Calculated properties

At the DFT-r2SCAN level, Ti2Rh [I4/mmm, #139] shows an energy below which phonons contribute half of the electrical resistivity at 77 K of 19 meV.
According to r2SCAN+rVV10 and r2SCAN, GaGeTe [R-3m] has a Frohlich coupling strength for holes of 0.143, a stabilisation energy of the hole polaron of 3.4 meV, a hole-polaron mass m_pol of 0.19 m_0 and an effective longitudinal optical phonon frequency of 24 meV.